DFT results

tetragonal CuSr$_2$Si$_2$O$_7$ in P$\bar{4}$2$_1$m by HSE06 hybrid DFT -> average volume per atom 14.0 A^3/atom
AgZr$_2$Hf, (110) slab, about 9 Å thick, with Ti for the outermost Zr by HSE06 hybrid DFT -> theoretical band gap E$_g$ 0.00 eV
rhombohedral ScHCl in R$\bar{3}$m, Sc-site Bi, 1 in 8 by HSE06+D3(BJ) -> DOS near E$_F$ (about ±0.4 eV) 0.059 states/eV per atom
monoclinic Ge$_3$Si$_3$N$_8$ in Cc by HSE06 hybrid DFT -> theoretical band gap E$_g$ 4.92 eV
trigonal Zr$_{10}$Si$_7$ in P$\bar{3}$1m, Si-site Sn (6-fold site), 1 in 21 by HSE06 hybrid DFT -> DOS near E$_F$ (about ±0.4 eV) 0.454 states/eV per atom
monoclinic Ni$_3$Se$_4$O$_{10}$Cl$_2$ in C2/m by DFT (PBEsol) (remark: not the ground state) -> Hill-averaged shear modulus G$_H$ 27.55 GPa, E$_{Hill}$ 68.91 GPa, highest spin moment of any atom 1.547 μB, Poisson's ratio from the Hill-averaged bulk and shear moduli 0.250
triclinic Al$_3$Ru$_5$Ta$_2$ in P$\bar{1}$, Al-site Si (site 1 of 2), 1 in 9 by PET-MAD-S 1.6 (machine-learned potential) -> energy of substitution 0.27 eV
BiSeBr, neutral Se vacancy in a sheet, 36-atom cell by HSE06 hybrid DFT (remark: doubtful) -> EA 4.79 eV
tetragonal BSi$_2$P in I$\bar{4}$2d, P-site Sb, 1 in 16 by PET-MAD-S 1.6 (machine-learned potential) -> energy of substitution 1.93 eV
orthorhombic Ti$_6$Sc$_2$AsP$_3$ in Amm2 by PET-OMAD-S (machine-learned potential) -> polycrystalline transverse sound velocity 3.767 km/s, elastic Debye temperature θ$_D$ 501.2 K
triclinic CoCd$_2$As$_2$O$_8$ in P$\bar{1}$ by DFT (PBEsol) -> highest spin moment of any atom 2.550 μB
Mg6RhAg2 in P-3m1, (0001) surface, 8.7 Å film by r²SCAN+SOC (remark: doubtful) -> DOS near E$_F$ (about ±0.2 eV) 0.472 states/eV per atom
tetragonal Al$_5$Co in I4/mcm, Co-site Fe, 1 in 4 by PET-OMat-S (machine-learned potential) -> energy of substitution 0.46 eV
Sc2Mn2CSi2 in I4/mmm, neutral C-on-Si antisite, 35-atom cell by HISS -> DOS near E$_F$ (about ±0.4 eV) 0.227 states/eV per atom, spin polarization near the Fermi level 53.06 %, total spin moment m$_s$ of the cell 40.03 μB, highest spin moment of any atom 3.378 μB
cubic SiC$_2$N$_4$ in Pn$\bar{3}$m by DFT (PBEsol) -> unit-cell parameter a 6.670 Å
tetragonal LaMg$_3$Ca$_2$ (101) in P4/mmm, 11.1 Å film by MS-PBEl -> DOS near E$_F$ (about ±0.2 eV) 1.027 states/eV per atom
BaSrSeTe in R3m, (11-20) surface, 7.0 Å film by WC -> EA 2.59 eV
monoclinic AlGaInP$_3$ in Pm, Ga-site Ge (site 1 of 2), 1 in 4 by vdW-DF-cx (remark: doubtful: it includes the strain energy of another functional's geometry) -> energy of substitution 1.41 eV
tetragonal Zn$_4$Rh$_2$Y (001) in P4$_2$/mnm, 10.3 Å film by DFT (PBEsol) -> WF 4.28 eV
tetragonal RbCsBr$_2$F$_2$ (110) in I4mm, 11.8 Å film by HSE06 hybrid DFT -> average nearest-neighbor distance 2.549 Å, film thickness t from the outermost nuclear positions 9.565 Å, smallest interatomic separation 2.298 Å
monoclinic Hf$_3$Ba$_2$O$_8$ (110) in C2/m, 11.4 Å film by TM (remark: doubtful: the result may have an error that comes from the set-up or the analysis) -> EA 2.43 eV
trigonal Zn$_2$Cd$_3$MgS$_6$ in P31m by HSE06 hybrid DFT -> theoretical band gap E$_g$ 2.72 eV
cubic BiNa$_2$Cs (110) in Fm$\bar{3}$m, 5.7 Å film by HSE06 hybrid DFT -> ionization energy 2.18 eV
monoclinic CoSr$_3$C$_3$P$_2$N in Pm by r²SCAN50 -> formation energy referenced to the P63/m phases of Sr$_3$CoC$_3$N$_3$ and Sr$_3$CoC$_3$P$_3$ 4.067 meV/atom